Computed values

r2SCAN+rVV10 predicts that MgIrAs2Se6 (space group Pca21) has a density of 6.51 g/cm³, an energy above competing phases of 91 meV/atom and a cohesive energy of 3.61 eV/atom. r²SCAN gives LaRuSiO5 (space group C2/c) a density of 5.89 g/cm³, an energy above competing phases of 98 meV/atom and a cohesive energy of 6.28 eV/atom.